{"compound": "CoTeO3", "space_group": "Pnma", "method": "r²SCAN+U", "Pugh's ductility index (B/G)": 1.87, "longitudinal elastic wave velocity (vl) [km/s]": 5.18, "S-wave velocity VS [km/s]": 2.90, "mean acoustic wave velocity [km/s]": 3.22, "Debye temperature TD [K]": 417, "κph,min [W/m-K]": 1.2}